{"formula": "BaCu2SnS4", "sg": "C2", "xc": "hybrid DFT (HSE06)", "calculated band gap [eV]": 2.13, "measured": "BaCu2SnS4 (P31): band gap = 1.95 eV"}